We ran r2SCAN on Na<sub>5</sub>AgAs<sub>2</sub>S<sub>8</sub> [Pm, No. 6] and found that its mean Ag–neighbor distance (4 nearest neighbors) is 2.602 Å and its mean Na–neighbor distance (4 nearest neighbors) is 2.749 Å.
We ran r2SCAN+SOC on neutral V<sub>Hf</sub> (site 2 of 2) in Hf<sub>4</sub>ZnInN<sub>2</sub> [P-6m2, No. 187] (32-atom cell, from the pure elements) (remark: doubtful: it includes the strain energy of another functional's geometry) and found that its formation energy E<sub>f</sub> is 3.30 eV.
We ran LAK on Ta<sub>Nb</sub> in NbW<sub>2</sub>Mo [Fm-3m, No. 225] (25% Ta) and found that its density of states N(E) averaged over approximately E<sub>F</sub> ± 0.4 eV is 0.431 states/eV per atom.
When the (010) surface of CuAl2Se3I [Cm] (9.7 Å film) is calculated with mBEEF, the ionization potential (IP) is 5.37 eV.
We ran AM05 on neutral Si<sub>Zn</sub> (4-fold site) in Ba<sub>3</sub>Zn<sub>4</sub>Si<sub>4</sub> [Immm, No. 71] (33-atom cell, from the pure elements) (remark: doubtful: it includes the strain energy of another functional's geometry) and found that its formation energy E<sub>f</sub> is 0.19 eV.
We ran LDA on the (110) surface of WMoAl2 [P4mm] (6.8 Å film) (remark: doubtful: it includes the strain energy of another functional's geometry) and found that its γ<sub>surf</sub> is 2.17 J/m².
We ran LDA on neutral Ga<sub>P</sub> (site 3 of 3) in ordered GaP<sub>0.75</sub>As<sub>0.125</sub>Sb<sub>0.125</sub> [Amm2, No. 38] (32-atom cell, from the pure elements) (remark: doubtful: it includes the strain energy of another functional's geometry) and found that its formation energy E<sub>f</sub> is 1.80 eV.
When a neutral Ga-on-Cu antisite in PdCuGaO4 [Imma] (28-atom cell, from the pure elements) is calculated with MACE-MPA-0 (machine-learned potential), the formation energy E<sub>f</sub> is -2.49 eV.